Simulation summary

| Compound | Case | Functional | Remark | Result |
|---|---|---|---|---|
| monoclinic P21/c ZrO2 doped with 6.25% Ge on the cation sites | in-plane lattice fixed to the polar phase's (001) plane at -1% biaxial strain, most stable orientation of this phase, one Zr30Ge2O64 special quasirandom structure | DFT-LDA | not checked against measurements | orientationally averaged static dielectric constant, clamped cell 19.2; static permittivity normal to the film at fixed strain, with its long axis along the film's normal and its twofold axis in the film's plane 16.1; one third of the trace of the optical dielectric tensor 5.30; lowest principal static dielectric constant at constant strain 15.9; intermediate principal value of the clamped static dielectric tensor 20.4; highest principal component of the static clamped-strain permittivity 21.4 |
| Sc-Ta co-doped m-ZrO2 (P21/c), 12.5 cat% Sc and 12.5 cat% Ta | zero external stress, random alloy modelled by one Zr24Sc4Ta4O64 SQS | DFT-LDA | - | orientationally averaged static dielectric constant, clamped cell 20.0; lowest principal static dielectric constant at constant strain 16.2; intermediate principal value of the clamped static dielectric tensor 20.9; highest principal component of the static clamped-strain permittivity 22.9 |
| polar orthorhombic (Pca21) HfO2 with Pr on 12.5% of the cation sites and compensating vacancies on 3.12% of the O sites | stress-free, one quasi-random Hf28Pr4O62 cell | r²SCAN+rVV10 | the polar phase is strongly distorted | orientationally averaged static dielectric constant, clamped cell 24.1; ε11^S (static, a = long axis) 20.8; static dielectric constant along b at fixed strain 25.5; static dielectric tensor component ε33 at fixed strain, with 3 along the polar axis c 26.0 |
| t-HfO2:Mn (P42/nmc) with 3.12% Mn on the cation sublattice and 1.56% charge-compensating V_O on the O sublattice | zero external stress, random alloy modelled by one Hf31MnO63 SQS | DFT (PBEsol) | the same calculation in r2SCAN+rVV10 missed its lab check; the tetragonal cell is distorted, and is tetragonal only on average; the cell is held, and may deform if free; linear only in small fields; functionals disagree widely | orientationally averaged static dielectric constant, clamped cell 39.7; lowest principal static dielectric constant at constant strain 20.8; intermediate principal value of the clamped static dielectric tensor 44.2; highest principal component of the static clamped-strain permittivity 54.1 |
| t-HfO2:Sc (P42/nmc) with 12.5% Sc on the cation sublattice and 3.12% charge-compensating V_O on the O sublattice | zero external stress, random alloy modelled by one Hf28Sc4O62 SQS | DFT-LDA | the same calculation in r2SCAN+rVV10 missed its lab check; the tetragonal cell is distorted, and is tetragonal only on average | orientationally averaged static dielectric constant, clamped cell 31.5; lowest principal static dielectric constant at constant strain 21.6; intermediate principal value of the clamped static dielectric tensor 34.3; highest principal component of the static clamped-strain permittivity 38.7 |
| polar orthorhombic (Pca21) Hf0.5Zr0.5O2 with Ga on 3.12% of the cation sites and Ta on 3.12% of the cation sites | zero external stress, random alloy modelled by one Hf15Zr15GaTaO64 SQS | DFT (PBEsol) | - | orientationally averaged static dielectric constant, clamped cell 24.8; ε11^S (static, a = long axis) 21.4; static dielectric constant along b at fixed strain 27.3; static dielectric tensor component ε33 at fixed strain, with 3 along the polar axis c 25.5 |
| Pca21-phase ZrO2 doped with 6.25% Al and 3.12% Si (cation-site basis) and containing 1.56% compensating O vacancies (O-site basis) | zero external stress, random alloy modelled by one Zr29Al2SiO63 SQS | DFT-LDA | the polar phase is strongly distorted | orientationally averaged static dielectric constant, clamped cell 31.5; ε11^S (static, a = long axis) 20.6; static dielectric constant along b at fixed strain 28.6; static dielectric tensor component ε33 at fixed strain, with 3 along the polar axis c 45.4 |
| monoclinic (P21/c) ZrO2 with Al on 6.25% of the cation sites and compensating vacancies on 1.56% of the O sites | clamped to the polar phase's (001) plane at -3% biaxial strain, in its own lowest orientation, one quasi-random Zr30Al2O63 cell | DFT-LDA | not checked against measurements | orientationally averaged static dielectric constant, clamped cell 18.5; static permittivity normal to the film at fixed strain, with its long axis along the film's normal and its twofold axis in the film's plane 15.8; one third of the trace of the optical dielectric tensor 5.22; lowest principal static dielectric constant at constant strain 15.5; intermediate principal value of the clamped static dielectric tensor 19.0; highest principal component of the static clamped-strain permittivity 21.1 |
| tetragonal P42/nmc phase of HfO2 in which zirconium replaces 25% of the cations and fills consecutive cation planes normal to the polar phase's a axis one at a time | no applied stress or strain, modeled with a Hf24Zr8O64 cell | HSE06 hybrid DFT | the same calculation in r2SCAN+rVV10 missed its lab check; functionals disagree widely | orientationally averaged static dielectric constant, clamped cell 74.5; lowest principal static dielectric constant at constant strain 17.4; intermediate principal value of the clamped static dielectric tensor 103.1; highest principal component of the static clamped-strain permittivity 103.1 |
| tetragonal (P42/nmc) Hf0.5Zr0.5O2 with La on 6.25% of the cation sites and compensating vacancies on 1.56% of the O sites | clamped to the polar phase's (111) plane at 0% biaxial strain, in its own lowest orientation, one quasi-random Hf15Zr15La2O63 cell | DFT (PBEsol) | the same calculation in r2SCAN+rVV10 missed its lab check; the tetragonal cell is distorted, and is tetragonal only on average | orientationally averaged static dielectric constant, clamped cell 42.6; out-of-plane static dielectric constant (constant strain, fourfold axis ~55° from the surface normal) 40.1; lowest principal static dielectric constant at constant strain 24.8; intermediate principal value of the clamped static dielectric tensor 49.7; highest principal component of the static clamped-strain permittivity 53.3 |
| tetragonal ZrO2 (P42/nmc) whose cation sites are 12.5% La and 6.25% Ti and whose O sites are 3.12% vacant for charge compensation | zero external stress, random alloy modelled by one Zr26La4Ti2O62 SQS | DFT-LDA | the same calculation in r2SCAN+rVV10 missed its lab check; the tetragonal cell is distorted, and is tetragonal only on average | orientationally averaged static dielectric constant, clamped cell 33.8; lowest principal static dielectric constant at constant strain 28.7; intermediate principal value of the clamped static dielectric tensor 34.7; highest principal component of the static clamped-strain permittivity 38.1 |
| Pca21-phase ZrO2 doped with 6.25% La and 6.25% Al (cation-site basis) and containing 3.12% compensating O vacancies (O-site basis) | zero external stress, random alloy modelled by one Zr28La2Al2O62 SQS | r²SCAN+rVV10 | the polar phase is strongly distorted; linear only in small fields | orientationally averaged static dielectric constant, clamped cell 32.9; ε11^S (static, a = long axis) 21.8; static dielectric constant along b at fixed strain 30.6; static dielectric tensor component ε33 at fixed strain, with 3 along the polar axis c 46.3 |